At the RPBE level, an ordered alloy with Au substituting for 1 of 16 Cu atoms in copper (Cu) (Fm-3m) (neutral Cu15Au cell of symmetry Im-3m) shows a lattice constant a_avg expressed for the parent unit cell of 3.715 Å. According to r2SCAN, an ordered alloy with Zr substituting for 1 of 16 Mo atoms in molybdenum (Mo) (Im-3m) (neutral Mo15Zr cell of symmetry Pm-3m) has a lattice constant a_avg expressed for the parent unit cell of 3.172 Å. According to PBEsol, an ordered alloy with Si substituting for 1 of 8 Ti atoms in titanium mononitride (TiN) (Fm-3m) (neutral Ti7SiN8 cell of symmetry Fm-3m) has a lattice constant a_avg expressed for the parent unit cell of 4.178 Å.